Compound; System; Theory; Remark; Vibrational frequency of O in the fixed host (lowest of three modes) [cm⁻¹]; Vibrational frequency of O in the fixed host (middle of three modes) [cm⁻¹]; Vibrational frequency of O in the fixed host (highest of three modes) [cm⁻¹]
additional O atom in a-Ru50Zr50; single cell, most stable site, neighbours Zr 2.08, 2.08, 2.15, 2.40, 2.47 Å; DFT-r2SCAN; a learned potential made the glass; 215; 457; 526